- clean (111) surface of iridium in comparison with amorphous SiO₂ bearing 4.1 OH per square nanometer, initial uptake of HfCl4 with no inhibitor, gas-phase precursor at a pressure of 10 Pa: transition-state theory on rev-vdW-DF2//r²SCAN+rVV10 (no better than guessing on published processes) (remark: this method missed its lab check on sticking probabilities; first steps on ideal surfaces, not a film's selectivity; one patch of a glass that a learned potential made; the limits are for a further step that takes 1 s or no time; the slab has a lower form; this approach missed its lab check on selectivity; uptake on Ir(111) may be too high) lower limit of log10 of the uptake rate on Ir(111) over that on SiO2 (250 °C) -3.8, lower limit of log10 of the uptake rate on Ir(111) over that on SiO2 (350 °C) -5.2, upper limit of log10 of the uptake rate on Ir(111) over that on SiO2 (250 °C) 0.4, upper limit of log10 of the uptake rate on Ir(111) over that on SiO2 (350 °C) 1.0